Calculated properties

formula; symmetry; system; functional; remark; formation energy [eV/atom]
silver indium sulfide; R-3m, #166; -; RPA@r2SCAN; doubtful: it includes the strain energy of another functional's geometry; -0.58
Hf2Fe3As2; R3m; -; vdW-DF2; doubtful: it includes the strain energy of another functional's geometry; -0.12
CoPt2NiAl4; Pmmm, #47; -; PBEsol; -; -0.79
Sc4RuCuAgGa; R3m, #160; 1/1 SL; PBEsol; -; -0.48
gadolinium trihydride; P63/mmc, #194; -; MACE-MPA-0 (machine-learned potential); -; -0.68
Mn2Co4AlGe; P4/mmm, #123; 1/1 SL; WC; -; -0.32
ScInTeSe; Pm; 1 + 1 superlattice; PBEsol; -; -0.99
ordered Mg0.25Cd0.25Zn0.25Hg0.25Se; Pm, #6; 2/2 SL; PBEsol; -; -0.64
RbCs2Cu3P2; R-3m, #166; -; LDA; doubtful: it includes the strain energy of another functional's geometry; -0.26
ordered Zr0.5Ti0.5Si; Pmmm, #47; -; WC; -; -0.59
NaLiPbGeBr3Cl3; R3; 1 + 1 superlattice; HSE06; -; -1.27
Mg2CoZn3; R-3m; -; HSE06; doubtful: it includes the strain energy of another functional's geometry; 0.00